DFT results

Calculations on MnCo (Pm-3m) with r2SCAN meta-GGA yield a lowest energy change on exchanging the positions of two dissimilar atoms of -0.43 eV.